Computed values

ScGaO$_{3}$ (R$\bar{3}$, rhombohedral) was studied in DFT (PBEsol), where its area-averaged γ of the equilibrium crystal shape (ECS) equals 1.25 J m-2, its Wulff area ratio A$_{hkl}$/A$_{total}$ for the dominant form equals 31 %, its equilibrium crystal shape (ECS) flatness equals 1.16, its elongation of the Wulff polyhedron equals 1, its degree of sphericity of the equilibrium crystal habit equals 0.95 and its energy of formation for a particle 5 nanometres in size equals -2.635 eV per atom. Within DFT (r2SCAN), ordered Hf$_{0.5}$Zr$_{0.5}$O$_{2}$ (P$\bar{4}$m2, tetragonal) is found to have an area-averaged γ of the equilibrium crystal shape (ECS) of 1.37 J m-2, a Wulff area ratio A$_{hkl}$/A$_{total}$ for the dominant form of 64 %, an equilibrium crystal shape (ECS) flatness of 1.17, an elongation of the Wulff polyhedron of 1, a degree of sphericity of the equilibrium crystal habit of 0.91 and an energy of formation for a particle 5 nanometres in size of -3.608 eV per atom. Within DFT (PBEsol), Mg$_{2}$TiVRh$_{4}$ (Fd$\bar{3}$m, cubic) is found to have an area-averaged γ of the equilibrium crystal shape (ECS) of 1.95 J m-2, an equilibrium crystal shape (ECS) flatness of 1, an elongation of the Wulff polyhedron of 1 and an energy of formation for a particle 5 nanometres in size of -0.341 eV per atom. Within DFT (r2SCAN), KAl$_{7}$Si$_{2}$F$_{30}$ (C2/c, monoclinic) is found to have an area-averaged γ of the equilibrium crystal shape (ECS) of 0.57 J m-2, a Wulff area ratio A$_{hkl}$/A$_{total}$ for the dominant form of 57 %, an equilibrium crystal shape (ECS) flatness of 2.48, an elongation of the Wulff polyhedron of 1.15, a degree of sphericity of the equilibrium crystal habit of 0.72 and an energy of formation for a particle 5 nanometres in size of -3.642 eV per atom. VO$_{2}$ (P4$_{2}$nm, tetragonal) was studied in DFT (r2SCAN), where its area-averaged γ of the equilibrium crystal shape (ECS) equals 0.52 J m-2, its Wulff area ratio A$_{hkl}$/A$_{total}$ for the dominant form equals 80 %, its equilibrium crystal shape (ECS) flatness equals 1, its elongation of the Wulff polyhedron equals 2.86, its degree of sphericity of the equilibrium crystal habit equals 0.76 and its energy of formation for a particle 5 nanometres in size equals -2.579 eV per atom. Within DFT (r2SCAN), Ba$_{4}$Ge$_{3}$O$_{10}$ (C2/c, monoclinic) is found to have an area-averaged γ of the equilibrium crystal shape (ECS) of 0.61 J m-2, a Wulff area ratio A$_{hkl}$/A$_{total}$ for the dominant form of 40 %, an equilibrium crystal shape (ECS) flatness of 1.27, an elongation of the Wulff polyhedron of 1.08, a degree of sphericity of the equilibrium crystal habit of 0.85 and an energy of formation for a particle 5 nanometres in size of -2.460 eV per atom. SrMn$_{2}$N$_{4}$ (I422, tetragonal) was studied in DFT (r2SCAN), where its area-averaged γ of the equilibrium crystal shape (ECS) equals 0.55 J m-2, its Wulff area ratio A$_{hkl}$/A$_{total}$ for the dominant form equals 82 %, its equilibrium crystal shape (ECS) flatness equals 1, its elongation of the Wulff polyhedron equals 3.21, its degree of sphericity of the equilibrium crystal habit equals 0.74 and its energy of formation for a particle 5 nanometres in size equals -0.327 eV per atom. Within r2SCAN+D4, HfMo6S14Cl12 (C2/m) is found to have an area-averaged γ of the equilibrium crystal shape (ECS) of 0.24 J m-2, a Wulff area ratio A$_{hkl}$/A$_{total}$ for the dominant form of 32 %, an equilibrium crystal shape (ECS) flatness of 2.18, an elongation of the Wulff polyhedron of 1.01, a degree of sphericity of the equilibrium crystal habit of 0.82 and an energy of formation for a particle 5 nanometres in size of -1.016 eV per atom. Within DFT (r2SCAN), LiHfW$_{3}$S$_{8}$ (P6$_{3}$/mmc, hexagonal) (face: (0 0 1)) is found to have an area-averaged γ of the equilibrium crystal shape (ECS) of 0.42 J m-2, a Wulff area ratio A$_{hkl}$/A$_{total}$ for the dominant form of 68 %, an equilibrium crystal shape (ECS) flatness of 4.77, an elongation of the Wulff polyhedron of 1, a degree of sphericity of the equilibrium crystal habit of 0.64 and an energy of formation for a particle 5 nanometres in size of -1.002 eV per atom. Sc$_{4}$Ir$_{3}$Hg$_{3}$ (P4/mmm, tetragonal) was studied in DFT (r2SCAN), where its area-averaged γ of the equilibrium crystal shape (ECS) equals 0.94 J m-2, its Wulff area ratio A$_{hkl}$/A$_{total}$ for the dominant form equals 49 %, its equilibrium crystal shape (ECS) flatness equals 2.26, its elongation of the Wulff polyhedron equals 1, its degree of sphericity of the equilibrium crystal habit equals 0.83 and its energy of formation for a particle 5 nanometres in size equals -0.609 eV per atom. K$_{2}$Ag$_{3}$Cd (P6$_{3}$/mmc, hexagonal) was studied in r2SCAN+rVV10, where its area-averaged γ of the equilibrium crystal shape (ECS) equals 0.39 J m-2, its Wulff area ratio A$_{hkl}$/A$_{total}$ for the dominant form equals 56 %, its equilibrium crystal shape (ECS) flatness equals 1, its elongation of the Wulff polyhedron equals 1.2, its degree of sphericity of the equilibrium crystal habit equals 0.93 and its energy of formation for a particle 5 nanometres in size equals 0.111 eV per atom. Cu$_{3}$Se$_{2}$S (P6$_{3}$/mmc, hexagonal) was studied in r2SCAN+rVV10 (remark: with most of the surface rearranged), where its area-averaged γ of the equilibrium crystal shape (ECS) equals 0.58 J m-2, its equilibrium crystal shape (ECS) flatness equals 1, its elongation of the Wulff polyhedron equals 1.26, its degree of sphericity of the equilibrium crystal habit equals 0.94 and its energy of formation for a particle 5 nanometres in size equals -0.141 eV per atom.